First-principles data

GGA-PBEsol run on KLaRu2O6 in P4/mmm finished: net magnetic moment μ = 0.06 μB/atom
HSE06 run on Ba3Tb2O5Cl2 in I4/mmm, #139 finished: net magnetic moment μ = 1.00 μB/atom
HISS run on NpPt2Ge2 in I4/mmm, #139 (remark: not the ground state; doubtful: it relaxed to a cell whose proportions differ from the given one's by over 8%) finished: net magnetic moment μ = 0.87 μB/atom
MS-PBEl run on trimanganese silicide in Fm-3m, #225, +1% (001) biaxial strain finished: net magnetic moment μ = 0.75 μB/atom
GGA-PBEsol run on MnNi2As in P4/mmm, -2.4% biaxial strain in the (001) plane, other dimensions held finished: net magnetic moment μ = 0.00 μB/atom
r²SCAN run on CoNi6Cu5 in Immm finished: net magnetic moment μ = 0.42 μB/atom
LDA run on LiRhCo2C in P4/mmm, #123 finished: net magnetic moment μ = 0.37 μB/atom
HSE06 run on MgCdMn4S2Se4 in P1, #1 (remark: not the ground state) finished: net magnetic moment μ = 1.67 μB/atom